Calculated properties

According to DD-RSH-CAM, an Ar interstitial defect in rock-salt magnesium oxide (remark: the carriers may be the host's own; a lower state may be missing; a charge may not be stable; the host's gap may be too wide; the guest may have taken a host atom's site; this method missed its lab check) has a triple donor level (+2/+3) above Ev of 1.10 eV and a triple donor level (+2/+3) below Ec of 7.43 eV. According to RPBE//r2SCAN+rVV10, the reaction NH2(surface) + 1/2 Br2(g) → Br(surface) + 1/2 N2(g) + H2(g) on rearranged form of amorphous Si3N4 with NH2 and NH, after replacing 3.4 NH2 per nm² by Br (1.16 nm² cell) (remark: not checked against measurements; a rebuilt layer, which a real surface needn't reach; its edge-sharing tetrahedra may be unusually reactive; one patch of a glass that a learned potential made) has an integral reaction energy at this coverage, averaged from zero coverage of -0.03 eV. According to RPBE, the W adatom on the bcc W(111) surface (in a larger supercell of 135 lattice sites, no surface reconstruction) (remark: not checked against measurements; this ideal face wouldn't be stable in equilibrium) has a bulk-referenced formation energy of 0.21 eV. At the rev-vdW-DF2 level, *AlHF₂ → *AlF₂ + *H on the Al/Ir-terminated IrAl(110) facet (remark: this method missed its lab check; a bond is so stretched that an adsorbate may be little more than its pieces) shows an activation energy from the adsorbed reactant of 0.19 eV. According to r²SCAN, an O vacancy in a stack of monoclinic ZrO₂(010) sandwiched between TiN(001) electrodes (interface 2, 2.0 Å from the electrode's outermost plane, site bonded to 1 Ti and 2 Zr, 9.2×10¹³ /cm²) (remark: one site in one model; includes a wider rearrangement of the stack; not checked against measurements) has an E_f at the electrode's EF (O₂ molecule reference) of 5.46 eV, a scavenging energy to move this site's O into the electrode (negative if favourable) (on an inner site of the electrode's N in its middle plane, which is pushed towards the interface or into it) of 6.95 eV, a scavenging energy for moving this site's O into an existing N vacancy in the electrode (negative = favourable) of 0.89 eV and an interface segregation energy of O from this site, nearer interface (negative if favourable) of -0.17 eV. According to rev-vdW-DF2, HN(CH₃)₂ adspecies on the Al termination of Al₃Ti(110) has a nearest-neighbour N_ads–Al_surf distance of 2.11 Å and a r(C–N) within the adsorbate of 1.48 Å. At the LC-ωPBE-D3(BJ)/SMD//B3LYP-D4 level, the aqueous cleavage of the Si-O bond of Si(OH)3-OSiH3 (a cluster model of SiO2) by HF2⁻ (no further explicit waters, etchant at 1 mol/L, associative path) (remark: this method missed its lab check; the change with temperature is unreliable; with so few waters the separated reactants lie too high, so the etchant seems too reactive) shows a log10 of the reaction rate per bond in 1/s from the Eyring equation at 80 °C with 1 M etchant of 6.1. At the rev-vdW-DF2 level, CHCCHCCH* + O* -> CHCCHCC* + OH* on Ru (0001) (remark: this method missed its lab check) shows a ΔE‡ from the separately adsorbed reactants of 1.80 eV. According to scalar-relativistic LDA, an isolated neutral Sc–Kr atom pair (lowest state found, referenced to the free atoms) (remark: not checked against measurements) has an interatomic potential at 0.25 Å of 8150.0 eV, an interatomic potential at 0.3 Å of 5327.7 eV, an interatomic potential at 0.35 Å of 3696.5 eV, an interatomic potential at 0.4 Å of 2600.6 eV, an interatomic potential at 0.45 Å of 1827.8 eV and an interatomic potential at 0.5 Å of 1323.8 eV. At the CCSD(T)//ωB97X-D3(BJ) level, the appearance of F⁺ from gaseous CuHF under electron impact (co-products: CuH + 2 e⁻) (remark: not checked against measurements) shows a reaction threshold energy from thermochemistry at 0 K of 20.65 eV. At the GGA-PBEsol level, O atoms randomly occupying interstitial sites in ruthenium aluminide (RuAl) (Pm3̄m, cubic) (11.8 defects per 100 lattice sites) shows a smallest nearest-neighbour separation between oxygen atoms of 2.39 Å, a shortest O–Al distance of 1.77 Å, a shortest O–Ru distance of 1.96 Å, a smallest nearest-neighbour separation between aluminum atoms of 2.60 Å, a shortest Al–Ru distance of 2.40 Å and a smallest nearest-neighbour separation between ruthenium atoms of 2.41 Å. At the r²SCAN level, W₃₆Si₁₄N₅₀ in the amorphous state (nspin = 1, connectivity from covalent radii with 0.45 Å tolerance on their sum) (remark: a learned potential made the glass) shows a mean number of Si neighbours of N of 0.92, a mean number of W neighbours of N of 2.96, a mean number of N neighbours of Si of 3.21, an average Si–Si coordination number of 0.17, a mean number of W neighbours of Si of 2.75 and a mean number of N neighbours of W of 4.15. At the transition-state theory on r2SCAN+rVV10 level, the etch step F2(g) → F (on a further Si) + F (on its neighbour Ge and a further Si), with the surface's Ge-Si parted (the first reaction of F2 near the Si-Ge back bond of (*Ge)(*Si)SiF2; once the site has reacted with 1 F2; Ge in place of one of the site's Si neighbours) on Si(100)-(2×1) passivated with one F per dimer atom (two per dimer) (1.18 nm² surface cell) (remark: this method missed its lab check on barriers; another bond may react more easily; the saddle may be that of another motion) shows a log10 of the rate per vacant site in s⁻¹ for barrier crossing from the gas phase, 1 Torr and 250 °C of 4.6 and a log10 of the rate per vacant site in s⁻¹ for barrier crossing from the gas phase, 1 Torr and 600 °C of 4.4. According to TASK on r2SCAN geometries, P-doped SiGe (F-43m, 2.2×10²⁰ cm⁻³, 0.926% of Si sites substituted) (atomically ordered alloy, neutral dopants on a regular lattice, r2SCAN cell of the dopant-free crystal, SOC off) (remark: the same calculation in HSE06 missed its lab check) has a theoretical change in the gap between the host-like VBM and CBM on doping of -0.013 eV. According to B3LYP-D4/C-PCM with 12 explicit outer waters, the [Cu(C₂H₅O₇P₂)(OH)(H₂O)₂]²⁻ dianion in the aqueous phase (square pyramidal, doublet, ligand bound by 2 phosphoryl O, protonated at alcohol O and phosphoryl O; ligand, in any protonation state: 1-hydroxyethane-1,1-diphosphonate) has a mean length of the Cu–O bonds to the ligand's phosphoryl donors of 1.996 Å, a mean copper–oxygen distance for coordinated OH⁻ of 1.927 Å, a mean Cu–O(aqua) distance of 2.219 Å, a number of H-bonds donated to outer-shell waters of 6 and a number of solute–outer water hydrogen bonds with the solute as acceptor of 13. According to optB88-vdW//rev-vdW-DF2, NO/Mo(111) (remark: the same calculation in rev-vdW-DF2 missed its lab check on binding energies) has a harmonic free energy of adsorption at 10 Pa and 200 °C of -2.24 eV, a harmonic free energy of adsorption at 10 Pa and 300 °C of -1.98 eV and a harmonic free energy of adsorption at 10 Pa and 400 °C of -1.73 eV. According to r2SCAN+rVV10, a free-standing (111) film of 5 cation layers cut from cubic (fluorite, Fm-3m) CeO2 (bare) (remark: not checked against measurements) has a tensile (+) or compressive (−) surface stress along the cell's 7.67 Å axis of 3.58 N/m, a τ⊥ (surface stress normal to the 7.67 Å cell edge, tension positive) of 3.57 N/m and a surface shear stress magnitude along the 7.67 Å cell vector of 0.00 N/m. At the ωB97X-D3(BJ) level, gaseous TeCl(NH2) (name: amidochlorotellurium) shows a Te-Cl internuclear distance of 2.348 Å, a Te-N internuclear distance of 1.967 Å and a chlorine–tellurium–nitrogen angle of 101 °. At the r2SCAN+rVV10 level, yttrium-doped tetragonal ZrO₂ (P42/nmc), 6.25% of cation sites, with O vacancies on 1.56% (compensating) plus 1.56% (uncompensated) of O sites (cell and ions relaxed to zero stress, single Zr₃₀Y₂O₆₂ SQS cell) (remark: not checked against measurements) shows a direction-averaged optical permittivity of 5.25. At the rev-vdW-DF2 level, the dissociation of SiI₂OC(CH₃)(CHC(CH₃)(O))* into SiIOC(CH₃)(CHC(CH₃)(O))* and I* on Ru/Si-terminated RuSi(110) (CsCl structure) (remark: not checked against measurements) shows a reaction energy with each species adsorbed separately of -0.10 eV. According to ωB97M-V without VV10//ωB97X-D3(BJ), gaseous Fe(dmbd)(CO)2 (name: dicarbonyl(2,3-dimethylbutadiene)iron) (remark: not checked against measurements; a ground state's spin is unsure) has an electronic contribution to the mean static polarizability of 20.2 Å3. At the transition-state theory on RPBE with r2SCAN+rVV10's prefactor level, a single W adatom on Cu(100) under 1.5% of biaxial compression (remark: not checked against measurements; functionals disagree on its spin) shows a rate constant k_hop(25 °C) per path, easiest direction of 45 s⁻¹, a rate constant k_hop(100 °C) per path, easiest direction of 6500 s⁻¹, a rate constant k_hop(250 °C) per path, easiest direction of 1.9e+06 s⁻¹ and a rate constant k_hop(400 °C) per path, easiest direction of 4.3e+07 s⁻¹. At the r2SCAN+rVV10 level, a free-standing (001) film of 6 cation layers cut from polar orthorhombic (Pca21) ZrO2 (polar axis c, at -1.5% biaxial strain, bare, faces named by its polarization as cut) (remark: not checked against measurements; the film left that phase as it relaxed, and what it became depends on the search) shows a slab excess energy over the equally strained bulk, divided by the combined area of both faces of 1.747 J/m^2, an energy difference ΔE relative to the undeformed monoclinic (P21/c) bulk crystal of 528.2 meV per cation and a vacuum level offset ΔE_vac (positive polar face minus negative polar face) of 0.00 eV. According to PBEsol + Boltzmann transport, Cd₂Lu (P6/mmm, hexagonal) (remark: the same calculation in r2SCAN missed its lab check; the phonons aren't converged; the lattice has imaginary phonons at 295 K in one or more functionals) has an a-axis phonon-limited resistivity at 295 K of 17.6 μΩ cm, a phonon-limited electrical resistivity along c at 295 K of 13.2 μΩ cm and an orientationally averaged phonon-limited resistivity at 295 K of 15.8 μΩ cm.